Simulation summary

Sc4SnN2S (P-6m2), neutral N-on-S antisite, 32-atom cell | LDA | density of states N(E) averaged over approximately E_F ± 0.4 eV 0.345 states/eV per atom
Pb3SeTe2 (Pmmn), (010) face, 12.7 Å film | LDA | electron affinity (EA) 3.85 eV
Cs2SeF2Cl4 (I4/mmm), neutral Cl interstitial, 36-atom cell | HSE06 (remark: doubtful: the cell, or its vacuum, may be too small for this result) | calculated largest energy gap near the Fermi level 1.245 eV
ZrI4 (C2/c), neutral I vacancy (site 3 of 4), 40-atom cell, Zr-rich | HSE06+D3(BJ) (remark: doubtful: it includes the strain energy of another functional's geometry) | defect formation energy 1.48 eV